At the DFT-r2SCAN level, Ba4F34Mg11Pb2 in P-1 shows a rigidity modulus of 38 GPa and a modulus of elasticity of 95 GPa.